Calculated properties

With DFT-r2SCAN, we obtain for C on O's site next to F on O's site in beta-Ga2O3 (space group C2/m) (remark: the host may rearrange around C_O–F_O(+3)) a metastable transition level above valence band (+4/+3) of 0.84 eV and a metastable transition level above valence band (+3/+2) of 1.49 eV. With DFT-r2SCAN, we obtain for a neutral O vacancy (V_O) in α-bismuth orthotantalate (8e (0.08, 0.1, 0.91), O-rich environment) a unrelaxed formation energy of 5.12 eV and a change of net moment of 0.0 μB. With r2SCAN+rVV10, we obtain for La2Zr2O5Te2 (space group I4/mmm) a volume of 20.5 Å³/atom. Calculations on the (100) surface of KNaGeO3 (space group Pna21) (ending in Na (out of KNaGeO) over O, KGeO (out of KNaGeO), O, O and KNaGeO, from the bulk band edges) with DFT-r2SCAN yield an ionization energy of 4.71 eV. Calculations on the (001) surface plane of HoCuS₂ (space group Pnma) (top layer Cu, then a half-occupied layer of S and 2 Ho, from the bulk band edges) with DFT-HSE06 (remark: 4f levels left out) yield an ionization energy of 6.08 eV. With DFT-HSE06, we obtain for Te on As's site next to interstitial H in zinc-blende AlAs (space group F-43m) (remark: Te_As–H_i(+2) is lower with its parts further apart) a net spin moment (charge +2) of 0 μB. Calculations on the (331̄) surface plane of HgZn₂Se₃ (space group Cc) (top layer HgZn₂Se₂, then Se, from the bulk band edges) with DFT-HSE06 yield an electron affinity of 4.61 eV. With DFT-r2SCAN, we obtain for Sr on Hf's site next to a vacancy of O in HfZrO4 (space group Pc) (an ordered alloy) (remark: the host may rearrange around Sr_Hf–v_O(+2)) a transition level above valence band (+2/0) of 0.00 eV. With DFT-r2SCAN, we obtain for the (100) surface of GdP5 (space group P21/m) (ending in half a plane of Gd over 3 P, 2 P, 2 P, 3 P, 2 Gd and 3 P) a tensile surface stress averaged over directions of -1.7 N/m. With DFT-HSE06, we obtain for C on O's site next to a vacancy of O in bixbyite In2O3 (space group Ia-3) a net spin moment (charge 0) of 0 μB. With DFT-r2SCAN, we obtain for the (110) surface plane of PtIn₂ (space group Fm3̄m) (top layer PtIn₂, then PtIn₂) an outer atoms move out from slab middle (Pt) of -0.11 Å and an outer atoms move out from slab middle (In) of 0.06 Å. Calculations on Cl on O's site next to Mg on Cu's site in Cu2O (space group Pn-3m) with DFT-r2SCAN (remark: Cl_O–Mg_Cu(0) can rearrange into a lower defect; Cl_O–Mg_Cu can rearrange into a lower defect; the host may rearrange around Cl_O(-1)) yield a binding energy (positive if they attract) (Cl_O(-1) + Mg_Cu(+1) → Cl_O–Mg_Cu(0)) of 0.94 eV. With r2SCAN+rVV10 with HSE06 band edges, we obtain for a S antisite on the Se site (S_Se) in Mg₄TeSe₂S (space group P4̄m2) (at the defect's most favorable μ limit) a formation energy with Fermi level in mid gap of 0.17 eV. With DFT-r2SCAN, we obtain for H in an interstitial position (Hᵢ) in AlN (aluminium nitride) a transition level above valence band (+1/-1) of 2.62 eV. With DFT-r2SCAN, we obtain for the (100) surface plane of TiTa₃Nb (space group C2/m) (top layer TaNb, then TiTa) an outer atoms move out from slab middle (Nb) of -0.12 Å and an outer atoms move out from slab middle (Ta) of -0.24 Å. With DFT-r2SCAN, we obtain for the (011) surface plane of RhZn₅ (space group Immm) (top layer a half-occupied layer of Zn, then Zn and Zn) a tensile surface stress averaged over directions of 0.9 N/m. With r2SCAN+rVV10 with HSE06 band edges, we obtain for a Ca vacancy (V_Ca) in Sr₂CaP₂ (space group Ibam) (at the defect's most favorable μ limit) (remark: further charges may be stable) a formation energy with Fermi level at valence band top (charge +4) of 1.20 eV, a formation energy with Fermi level at valence band top (charge +3) of 1.21 eV, a formation energy with Fermi level at valence band top (charge +2) of 1.33 eV, a formation energy with Fermi level at valence band top (charge +1) of 1.91 eV, a formation energy with Fermi level at valence band top (charge 0) of 2.08 eV and a formation energy with Fermi level at valence band top (charge -2) of 3.23 eV. With DFT-r2SCAN, we obtain for the (001) surface of CuV6O15 (space group P-1) (ending in Cu over 2 O, half a plane of O and 2 O) a work function of 5.84 eV. With r2SCAN+rVV10 with HSE06 band edges, we obtain for H in an interstitial position (Hᵢ) in WO₂Cl₂ (tungstyl chloride) (space group Pmc2₁) (remark: further charges may be stable) a zero phonon line (hole capture at charge 0) of 2.21 eV, a relaxation energy (hole capture at charge 0) of 0.37 eV, a mean phonon energy (hole capture at charge 0) of 80 meV, a lower bound on the Huang Rhys factor (hole capture at charge 0) of 4.6, a classical barrier to nonradiative capture (hole capture at charge 0) of 2.31 eV and an emission peak if radiative (hole capture at charge 0) of 1.84 eV. With r2SCAN+rVV10 with HSE06 band edges, we obtain for a Pr dopant on a Th site (Pr_Th) in K₂ThSeS₂ (space group C2/m) a unpaired electrons outside 4f shells (charge +1) of 0.00, a unpaired electrons outside 4f shells (charge 0) of 1 and a unpaired electrons outside 4f shells (charge -1) of 0.00. Calculations on the (110) surface plane of BeAl₂SiN₄ (space group I4̄2m) (top layer BeSiN₂, then Al₂N₂, from the bulk band edges) with DFT-HSE06 yield an electron affinity of 3.13 eV. With r2SCAN with HSE06 band edges, we obtain for BaTa₂O₆ (barium metatantalate) (space group P3̄1m) a p type limit above valence band of 1.36 eV. Calculations on the (111) surface of Pt2NiGe (space group Fmmm) (ending in Pt over PtGe) with DFT-r2SCAN yield a surface energy of 1.53 J/m2. Calculations on P on S's site in NbS3-I (space group P-1) (site 2i at 0.04 0.13 0.84) with DFT-HSE06 yield a transition level above valence band (+1/0) of 0.41 eV, a transition level below conduction band (+1/0) of 0.68 eV, a transition level above valence band (0/-1) of 0.88 eV and a transition level below conduction band (0/-1) of 0.21 eV. With DFT-HSE06, we obtain for the (0001) surface plane of Nd₃CuSnS₇ (space group P6₃) (top layer a half-occupied layer of S, then S, from the bulk band edges) (remark: 4f levels left out) an ionization energy of 6.05 eV. With r2SCAN+rVV10 with HSE06 band edges, we obtain for a Hg antisite on the Mg site (Hg_Mg) in Mg₂HgSe₃ (space group Cc) (Wyckoff position 4a (0, 0.08, 0)) a transition level above valence band (+2/0) of 0.18 eV and a transition level below conduction band (+2/0) of 2.02 eV. Calculations on the (110) surface plane of BaFeF₄ (space group Cmc2₁) (top layer F, then Ba) with r2SCAN+U yield an outer atoms move out from slab middle (F) of -0.20 Å. Calculations on the (110) surface of c-Zr3N4 (space group I-43d) (ending in half a plane of Zr over ZrN) with DFT-r2SCAN yield a surface energy of 2.24 J/m2. With DFT-HSE06, we obtain for the (100) surface plane of Zn₂Sn₂Sb₃As (space group C2) (top layer a half-occupied layer of Sb, then ZnSn, from the bulk band edges) an ionization energy of 4.81 eV. With DFT-HSE06, we obtain for Hg vacancy in Hg2CdSe3 (space group Cc) (site 4a at 0.0 0.08 0.0) (remark: further charges may be stable) a transition level above valence band (+2/0) of 0.31 eV and a transition level below conduction band (+2/0) of 0.07 eV. Calculations on the (111̄) surface plane of Ba₃Ca₂Si₂N₆ (space group C2/c) (top layer a half-occupied layer of Ca, then N) with DFT-r2SCAN yield a surface energy of 0.76 J/m2. With DFT-r2SCAN, we obtain for a statistically disordered mixed crystal of Mn₀.₇₅Fe₀.₂₅Pt (space group P4/mmm) (remark: One of its two starts of the spins gave no result, and may have been far lower, so its energies are only upper limits) a mean nearest neighbour distances (Fe–Fe) of 2.67 Å, a mean nearest neighbour distances (Fe–Mn) of 2.91 Å, a mean nearest neighbour distances (Fe–Pt) of 2.70 Å, a mean nearest neighbour distances (Mn–Mn) of 2.90 Å and a mean nearest neighbour distances (Mn–Pt) of 2.70 Å.